Simulation summary

Task: estimate the PET-MAD-S 1.6 (machine-learned potential) result for In substituting for Hg in Cd3Hg2S3Se2 in C2 (1 in 6).
Answer: substitution energy E_sub -1.1 eV

Q: What does WC give for P substituting for N (site 2 of 3) in Ga2AlN3 in Cc (1 in 24) (remark: doubtful: it includes the strain energy of another functional's geometry)?
A: The substitution energy E_sub is 2.6 eV.

Q: What does r2SCAN give for Cd substituting for Ga in InGaSn2 in P4/mmm (1 in 8) (remark: doubtful: the k-mesh, or the interpolation on it, may be too coarse)?
A: The substitution energy E_sub is 0.5 eV.

Task: estimate the HSE06 result for Co_Cu in Ba2CuO3 in Immm, No. 71 (site fraction 1/5) (remark: doubtful: it includes the strain energy of another functional's geometry).
Answer: substitution energy E_sub -2.5 eV

Q: What does PBEsol give for F substituting for O (site 4 of 6) in ZrW2O8 in Pmn21 (1 in 32)?
A: The substitution energy E_sub is 0.0 eV.

Task: estimate the r2SCAN+SOC result for W_Nb in Nb2Ru6B in Fm-3m, No. 225 (site fraction 1/8).
Answer: substitution energy E_sub 0.9 eV

Task: estimate the PBEsol result for Zr_Ta in perovskite KTO (site fraction 1/8).
Answer: substitution energy E_sub 1.1 eV

Task: estimate the SevenNet-l3i5 (machine-learned potential) result for O_N (site 3 of 8) in GaAl3B4N8 in Cm, No. 8 (site fraction 1/16) (remark: doubtful: the cells may differ in a second way, such as a distortion that only some of them made, so their differences needn't come from the stated change).
Answer: substitution energy E_sub -1.9 eV

Q: What does PBEsol give for Ge_As (next to 2 As and 8 V) in V5As3 in C2/c, No. 15 (site fraction 1/12)?
A: The substitution energy E_sub is -0.2 eV.

Q: What does r2SCAN give for F_O (2-fold site) in Al5N3O3 in Pmm2, No. 25 (site fraction 1/12)?
A: The substitution energy E_sub is 1.9 eV.

Q: What does r2SCAN+rVV10 give for S_Cl in Na3CrCl6 in P-31c, No. 163 (site fraction 1/24) (remark: doubtful: it includes the strain energy of another functional's geometry)?
A: The substitution energy E_sub is 2.7 eV.

Task: estimate the PET-OMat-S (machine-learned potential) result for Si_Ge in BaMg2AgGe in I4mm, No. 107 (site fraction 1/5).
Answer: substitution energy E_sub 0.4 eV